Calculated properties

Calculations on the O-site F dopant in low-density a-InGaZnO4 (4.75 g/cc) with HISS (remark: a learned potential made the glass; not checked against measurements) yield a standard deviation over sites of the reaction energy for filling the O vacancy from ½F2 (charge 0 when empty, +1 when filled, Fermi level at the CBM) of 0.43 eV. Calculations on an O atom (bonded to 1 In, 1 Ga and 1 Zn at 1.88 to 2.04 Å) in amorphous In-Ga-Zn oxide (In:Ga:Zn = 2:2:1) (defect-free, quenched sample 6) with DFT-r2SCAN (remark: such values missed their lab check; a learned potential made the glass) yield a ¹⁷O C_Q of 5.17 MHz and an EFG asymmetry parameter η of 0.73. Calculations on the second intermediate in the aqueous cleavage of the Si-H bond of Si(SiH3)(PH2)(OH)-H (a cluster model of silicon with phosphorus) by F⁻ (3 further explicit waters, etchant at 1 mol/L, associative path; at this point: with the bond broken and a new group on the center) with ωB97M-V/SMD//B3LYP-D4 yield a partial charge on the central Si from IAO population analysis of 1.23 e, a q_IAO(leaving H) of -0.60 e and a Si–F Wiberg index for the newly created bond of 0.59. With r2SCAN+rVV10, we obtain for the reaction HfCp(NMe2)3 → Hf(C5H5)(NMe2)2* + NMe2* (opening one of the surface's Si-O bonds; HfCp(NMe2)3 = (cyclopentadienyl)tris(dimethylamido)hafnium) on dried a-SiO2 with strained, exposed Si sites and 1.4 free OH/nm² (supercell area of 1.45 nm²) (remark: this method missed its lab check on barriers; a lower path may exist; an unconfirmed saddle; one patch of a glass that a learned potential made; the adsorbed molecule has a nearly broken bond; the slab has a lower form) an activation energy Ea referenced to the adsorbed state of 1.28 eV. With optB88-vdW//rev-vdW-DF2, we obtain for the surface reaction NH3(ads) → NH2(ads) + H(ads) on Cp-covered Mo(110) (2.3 Cp nm⁻²) (A = 1.75 nm²) (remark: not checked against measurements) a surface reaction energy ΔE, each adsorbate in its own cell of -0.92 eV. Calculations on trimethylaluminium on clean Ni(100) (molecularly adsorbed at 1.04 per nm²) with vdW-DF2 (remark: the same calculation in r2SCAN+rVV10 missed its lab check; at best metastable, as a reacted form is lower in r2SCAN+rVV10) yield an adsorption energy referenced to ½ (AlMe3)2 of -0.53 eV. With ωB97M-V//ωB97X-D3(BJ), we obtain for the gas-phase dissociation IrMe(CO)4⁺ → Ir(CO)4⁺ + CH3 (remark: not checked against measurements) a dissociation energy at 0 K of 1.22 eV. Calculations on a surface Al atom (bonded to 3 O, and to Cl of the adsorbate; 0.2 Å above the adsorbate-free surface's top heavy atom) beside intact adsorbed SiCl4 on Al2O3(0001) (α phase, clean surface) (surface coverage 0.73 nm⁻²) with HSE06 ΔSCF on r2SCAN+rVV10 geometries (remark: its lab check passed, but had no case like this; at best metastable, as a reacted form is lower) yield an Al 2p3/2 BE shift from the substrate signal of 0.19 eV. Calculations on the aqueous conversion of C2H7O7P2⁻ (singlet, closed by a hydrogen bond from an acidic OH to another of its oxygens, protonated at alcohol O and phosphoryl O ×3) to C2H7O7P2⁻ (singlet, protonated at alcohol O and phosphoryl O ×3) (ligand, in any protonation state: 1-hydroxyethane-1,1-diphosphonate) with LC-ωPBE-D3(BJ)/SMD//B3LYP-D4 with no outer waters (remark: not checked against measurements) yield a ΔG°(25 °C) of 23.0 kJ mol⁻¹. With r2SCAN+rVV10, we obtain for Si(111), with one H on each top Si atom, after replacing 0.9 H per nm² by I (1.15 nm² cell) a q_I from Bader charge analysis, averaged over added I with 1 Si in the first coordination shell of -0.55 e and a mean I-Si bond length for added I bonded to 1 Si of 2.484 angstrom. With CCSD(T)//ωB97X-D3(BJ), we obtain for the gas-phase ion-pair formation e⁻ + EtCpH → C6H7⁺ (SMILES [CH2]C1=CC=CC1) + CH3⁻ + e⁻ (parent molecule: 1-ethylcyclopentadiene) (remark: not checked against measurements) an Eth (thermochemical, 0 K) of 9.89 eV. Calculations on the surface reaction Ti(NH2)F3(ads) + H(ads) → Ti(NH2)F2(ads) + HF(ads) on N/Ti-terminated TiN(100) with optB88-vdW//rev-vdW-DF2 (remark: the same calculation in rev-vdW-DF2 missed its lab check; freeing the products takes more than this barrier; a reactant or product has no intact minimum) yield an ETS − EIS, with the reactants adsorbed separately as the initial state of 2.34 eV. With binary-encounter-Bethe (BEB) theory on Hartree-Fock orbitals with an ωB97M-V threshold, we obtain for gaseous TiHF2 (name: difluorohydridotitanium) (remark: not checked against measurements; Hartree-Fock's electronic state may differ from DFT's) a peak electron-impact TICS of 5.47 Å² and an electron energy E_max at peak ionization cross section of 102 eV. With r2SCAN+rVV10 on rescaled rev-vdW-DF2 geometries, we obtain for a single chlorine atom substituted into the iridium lattice 3.8 Å beneath the (100) face (remark: the same calculation in rev-vdW-DF2 missed its lab check on pure metals; the real surface reconstructs, unlike this one) a substitutional formation energy E_f (μ_Cl from gaseous HCl minus 1/2 H2, μ_Ir from bulk solid Ir) of 5.23 eV. With r2SCAN-D4//ωB97X-D3(BJ), we obtain for the formation of the CO⁺/CoBr(CO)⁻ ion pair in electron collisions with free CoBr(CO)2 molecules (remark: not checked against measurements) an Eth (thermochemical, 0 K) of 13.10 eV. Calculations on the reaction ScCl* → Sc* + Cl* on Al/Sc-terminated Al3Sc(111) precovered with 12.1 N per nm² (A = 1.16 nm²) with RPBE//rev-vdW-DF2 (remark: the layer has a lower arrangement that the search missed; the barrier may be too high, as the path starts above the reactants' lowest state; the surface itself rearranges; the layer rearranges into a higher form than its reference, and a lower one may exist; may include a further rebuilding of the surface) yield a difference in gas-referenced transition-state energy between the covered and clean surfaces (covered − clean) of -2.25 eV. Calculations on vanadium disilicide [P6222, #180] (off-stoichiometric, +0.2 at.% Si) with r2SCAN + transition-state theory with r2SCAN vibrations (remark: this method missed its lab check on diffusion in compounds; leaves out a mechanism that could be faster; a lower path may exist) yield a diffusion activation energy Q of Si in the c direction at 300 °C (net atomic transport, not tracer) of 4.02 eV, a log10 of the mass-transport (non-tracer) diffusion coefficient of Si along the c axis in cm²/s at 100 °C of -53.6, a log10 of the mass-transport (non-tracer) diffusion coefficient of Si along the c axis in cm²/s at 300 °C of -34.6, a log10 of the mass-transport (non-tracer) diffusion coefficient of Si along the c axis in cm²/s at 400 °C of -29.4, a pre-exponential factor of the net-transport (non-tracer) diffusion coefficient of Si along the c axis of 5 cm²/s and an activation volume for net-transport (non-tracer) diffusion of Si along the c axis of 1.38 atomic volumes. Calculations on ZnO (wurtzite), Sr content 16.7% of cation sites (fully relaxed, single Zn40Sr8O48 SQS, single domain) with r2SCAN+rVV10 (remark: not checked against measurements) yield a C11 of 167 GPa, a C12 of 112 GPa, a C13 of 99 GPa, a C33 of 163 GPa and a C44 of 31 GPa. With r2SCAN+rVV10 on rescaled rev-vdW-DF2 geometries, we obtain for a single oxygen atom substituted into the rhodium lattice 1.2 Å beneath the (110) face (O moves off-site on relaxation) (remark: the same calculation in rev-vdW-DF2 missed its lab check on pure metals; metastable, as the impurity lies lower away from the site) an E_sub (O from H2O(g) − H2(g), Rh to Rh(s)) of 1.57 eV and an E_seg (vs. equivalent site 5.2 Å deep, negative when this site is preferred) of -1.93 eV. Calculations on N on As's site next to a vacancy of As in zinc-blende GaAs [F-43m] (charge +1, atom: N with 4 Ga at 1.97 to 2.11 Å, part of the defect) with r2SCAN ΔSCF (remark: such values missed their lab check; one k-point can split like atoms by about 0.3 eV) yield a N 1s core-level binding energy shift relative to substitutional N on the As site in charge state 0 of 0.35 eV, an initial-state contribution to the N 1s core-level shift relative to substitutional N on the As site in charge state 0 of 0.36 eV and a core-hole screening contribution to the N 1s binding-energy shift with respect to substitutional N_As with charge 0 of -0.01 eV. With LAK, we obtain for Ti2P [P-62m, #189] (r2SCAN-relaxed structure) an average Fermi velocity of 2.27 ×10⁵ m/s. With HSE06 ΔSCF on r2SCAN+rVV10 geometries, we obtain for a C atom (bonded to 2 H, O and C) of intact adsorbed BuOH on hydroxylated monoclinic HfO2(-111) surface (2.3 terminal OH/nm², 2.3 bridging OH/nm²) (surface coverage 0.76 nm⁻²) (remark: its lab check passed, but had no case like this) a binding energy Eb of the carbon 1s level with respect to the vacuum level of the surface without adsorbates (calibrated to one measured line) of 291.89 eV. Calculations on the appearance of H⁺ from gaseous AlH3(AsH3) under electron impact (co-products: AlH2(AsH3) + 2 e⁻) with B2GP-PLYP-D3(BJ)//ωB97X-D3(BJ) (remark: not checked against measurements) yield an Eth (thermochemical, 0 K) of 17.11 eV. With rev-vdW-DF2, we obtain for Ru(0001) with adsorbed SiHF3 (remark: this method missed its lab check on binding energies) an adsorption free energy in the harmonic approximation at 200 °C and 10 Pa of 0.88 eV, an adsorption free energy in the harmonic approximation at 300 °C and 10 Pa of 1.09 eV and an adsorption free energy in the harmonic approximation at 400 °C and 10 Pa of 1.30 eV.